bare monoclinic HfO2(-111), surface O atom (bonded to 2 Hf, and to B of the adsorbate; level with the adsorbate-free surface's top heavy atom) beside intact adsorbed BF3, coverage 0.76 per nm²
functional: PBEsol ΔSCF on r2SCAN+rVV10 geometries
remark: its lab check passed, but had no case like this
BE(O 1s) relative to E_vac of the surface prior to adsorption (single-line experimental calibration): 536.30 eV
XPS chemical shift of O 1s from the substrate component: 0.64 eV

InGaZnO4 with an amorphous structure, reaction Ga-O + NH3 → Ga-NH2 + H-O of one molecule with one Ga-O bond, minimum encountered when sampling such bonds
functional: PBE0-D3(BJ) on r2SCAN+rVV10 geometries
remark: barely checked against measurements; a learned potential made the glass; probably about 0.2 eV too low, to judge by coupled cluster on molecules; the search is unsure in glasses with a metal
reaction barrier measured from the free molecule and the empty glass: 0.26 eV

near-interfacial As vacancy in the Al2O3/InAs(001) heterostructure (In-terminated substrate), 8.2 Å into the InAs from interface 2, the lower cation-terminated (001) face of InAs against Al2O3, at a site bonded to 4 In, Fermi level at the VBM of InAs, against grey As
functional: DFT (r2SCAN)
remark: one site in one model; a charge may be bound only by the small cell; not checked against measurements
defect formation energy in charge state -2: 4.16 eV

monoclinic ZrO2, space group P21/c, with Ge on 3.12% and Sn on 3.12% of cation sites, fully relaxed, single Zr30GeSnO64 SQS
functional: DFT (r2SCAN)
remark: not checked against measurements
minimum pseudocubic lattice parameter: 5.148 Å
intermediate-length cell edge in the pseudocubic setting: 5.181 Å
longest pseudocubic lattice constant: 5.363 Å

indium zinc oxide (amorphous, 1 In per 5 Zn), O atom (bonded to 2 In and 2 Zn; 2.84 Å from the defect) at two interstitial H from a split H2 (charge 0; as one H on metal and a hydroxyl; the metals nearest to either H are Zn at 1.6 Å, Zn at 2.4 Å, Zn at 2.5 Å, In at 2.6 Å and In at 2.7 Å)
functional: HSE06 on r2SCAN geometries
remark: such values missed their lab check; a learned potential made the glass; includes a lasting rearrangement of the glass
oxygen-17 quadrupolar coupling C_Q: 4.10 MHz

amorphous In-Ga-Zn oxide (In:Ga:Zn = 3:2:1), O atom (bonded to 2 In and 1 Ga at 1.89 to 2.15 Å), defect-free, quenched sample 6
functional: DFT (r2SCAN)
remark: such values missed their lab check; a learned potential made the glass
oxygen-17 quadrupolar coupling C_Q: 5.45 MHz
η (EFG): 0.60

Fe substituting for Ti with an associated O vacancy at the (100) 180° domain wall in the tetragonal phase of BaTiO3, SrTiO3 epitaxial constraint on a and b, wall area per complex 65 Å², charge state +1, constituents at (0.5, 0.5, 0.5) and (0.5, 0, 0.5) in the nonpolar reference structure, wall forced to stay flat as it advances
functional: HSE06 on r2SCAN+rVV10 geometries
remark: not checked against measurements; sensitive to the k-mesh; may not be converged with the cell's length
domain-wall motion barrier without the defect, for the same wall area: 0.413 eV

OH-terminated α-cristobalite SiO2(101) with 4.9 single Si-OH groups per nm², band of the Si-O stretch of O bonded to Mo and Si (one mode per cell) at the reacting site after the step O-MoOCl3* + H2O → O-MoOCl2(OH)* + HCl (earlier: MoOCl4 binds at O-H and loses Cl as HCl), cell covering 1.6 square nanometres
functional: rev-vdW-DF2
remark: the product may have lower forms
average length of the bonds undergoing the stretching vibration: 1.640 Å